compound	case	method	remark	out-of-plane internal field E_int in the film (positive if parallel to the polarization) [MV/cm]
slab of Pca2_1 Hf0.5Zr0.5O2(111) in contact on both sides with the (111) surface of short-circuited iridium electrodes	6 cation planes thick, ordered alloy, fcc Ir strained to fit the film, abrupt single-domain model, polarization counted from cubic fluorite, with 1/2 H added for each outermost cation at its top interface, polarized toward the top interface	PBEsol on r²SCAN+rVV10 geometries	not checked against measurements	-0.6